Calculated properties

compound	space group	case	theory	remark	migration energy E_m at ΔV/V_0 = +1.5% (hydrostatic) [eV]	activation energy for migration in the most favorable orientation, uniaxially stressed along [100] to -1% strain [eV]	activation energy for migration in the most favorable orientation, uniaxially stressed along [100] to +1% strain [eV]
anatase TiO2	I41/amd	La migration by the interstitial mechanism, path: the lowest for long-range travel within one plane, charge +3	DFT-r2SCAN	a rival form or path lies close; not checked against measurements	1.490	1.318	1.308